Simulation summary

Q: What does HSE06 give for Cs3AsO4 (P63)?
A: The calculated VBM–CBM gap is 3.81 eV.

Q: What does PBEsol+U give for CuNb2O6 (P-1) (remark: not the ground state; doubtful)?
A: The conduction-band effective mass is 2.09 m0.

Q: What does PET-OMat-S (machine-learned potential) give for PbMgSnHgTe4 (P2/m)?
A: The formation enthalpy is -0.35 eV per atom.

Task: estimate the HSE06 result for Fe5W3 (R32).
Answer: K0 187 GPa

Task: estimate the MS2 result for LiIrTe2 (P-3m1).
Answer: formation enthalpy -0.55 eV per atom

Q: What does ωB97X give for Y2O2Se (P-3m1)?
A: The calculated VBM–CBM gap is 7.83 eV.

Q: What does r2SCAN give for Ag2Sb (Fm-3m)?
A: The density of electronic states g(E) within roughly 0.2 eV on either side of the Fermi level is 0.385 states/eV per atom and the mean Fermi speed is 9.132 10⁵ m/s.

Task: estimate the PBE0-1/3 result for Ba2HoSbO6 (Fm-3m) (-3% biaxial strain in the (001) plane) (remark: not the ground state).
Answer: largest local spin magnetic moment μ_spin 3.945 μB

Task: estimate the HSE06 result for Al3B2Sb5 (R3m).
Answer: calculated VBM–CBM gap 0.27 eV

Q: What does HSE06 give for Al2GeS (I-42d)?
A: The atomic volume is 22.0 Å3/atom.

Task: estimate the OFR2 result for ZrVNb2N4 (P3m1) (using the ZrTaNb2N4 cell parameters).
Answer: density of electronic states g(E) within roughly 0.2 eV on either side of the Fermi level 0.283 states/eV per atom

Task: estimate the HSE06 result for BaAl2PtSi (I4mm).
Answer: formation enthalpy -0.78 eV per atom